According to r2SCAN+rVV10 with HSE06 band edges, NaInS₂(101̄4) (R3̄m) covered by SiGe(110) (F4̄3m), lattice match 2 has a valence-band offset (SiGe minus NaInS₂) of 2.54 eV and a conduction-band offset (SiGe minus NaInS₂) of 0.749 eV.

According to r2SCAN+rVV10 with HSE06 band edges, GaAs(100) (F4̄3m) covered by ZrO₂(001) (P4₂/nmc) has a valence-band offset (ZrO₂ minus GaAs) of -4.53 eV and a conduction-band offset (ZrO₂ minus GaAs) of -0.139 eV.

At the r2SCAN+rVV10 with HSE06 band edges level, BaF₂(110) (Fm3̄m) covered by GaN(110) (F4̄3m), lattice match 2 shows a valence-band offset (GaN minus BaF₂) of 3.68 eV and a conduction-band offset (GaN minus BaF₂) of -2.15 eV.

According to r2SCAN+rVV10 with HSE06 band edges, Cu₂ZnSnS₄(001) (I4̄) covered by SnO(001) (P4/nmm), lattice match 2 has a valence-band offset (SnO minus Cu₂ZnSnS₄) of 0.539 eV and a conduction-band offset (SnO minus Cu₂ZnSnS₄) of -0.548 eV.

At the r2SCAN+rVV10 with HSE06 band edges level, AlP(100) (F4̄3m) covered by BaSiO₃(001) (P2₁2₁2₁) shows a valence-band offset (BaSiO₃ minus AlP) of -2.97 eV and a conduction-band offset (BaSiO₃ minus AlP) of 1.23 eV.

According to r2SCAN+rVV10 with HSE06 band edges, P42/m PdS(110) on Fm-3m K2Pt(110), fit 2 has a valence-band offset (PdS minus K₂Pt) of 0.125 eV and a conduction-band offset (PdS minus K₂Pt) of -0.819 eV.

At the r2SCAN+rVV10 with HSE06 band edges level, ZnTe(110) (F4̄3m) covered by HfO₂(110) (Pca2₁) shows a valence-band offset (HfO₂ minus ZnTe) of -3.26 eV and a conduction-band offset (HfO₂ minus ZnTe) of 0.748 eV.

According to r2SCAN+rVV10 with HSE06 band edges, BaSnO₃(110) (Pm3̄m) covered by YCuO₂(112̄2) (P6₃/mmc), lattice match 3 has a valence-band offset (YCuO₂ minus BaSnO₃) of 2.00 eV and a conduction-band offset (YCuO₂ minus BaSnO₃) of 3.34 eV.